gas-phase reaction PH2Br → PH + HBr
functional: ωB97M(2)//ωB97M-V
remark: not checked against measurements; the products need a change of spin
single-step barrier height in enthalpy at 298 K: 294.0 kJ/mol

the gas-phase reaction BH2(tBu) → BH3 + Me2C=CH2
functional: CCSD(T)//PBE0-D3(BJ)
remark: the same calculation in ωB97M-V missed its lab check; the saddle lies below the separated products
single-step barrier height in enthalpy at 298 K: 78.9 kJ/mol